DFT results

## tetragonal LaCu2Si2 (I4/mmm), (103) slab, Cu termination above Si
r²SCAN results
tensile surface stress averaged over directions: 0.3 N/m